DFT results

r²SCAN+rVV10 run on Si(111), with one OH on each top Si atom, etch step (*Si)3Si(OH) + HF(g) + H2O(g) → (*Si)3SiF + H2O(g) + H2O(g) (HF replacing OH, with H2O as the proton's relay), 1.15 nm² cell finished: change in the cell's outward dipole (after the step, with any gaseous product gone, from the surface before the step) = -0.14 e Å